formula  space group  functional  remark  highest optical phonon frequency at Γ [cm-1]
W$_2$TiO$_8$  P$\bar{3}$m1, trigonal  HSE06+D3  without LO-TO splitting  1087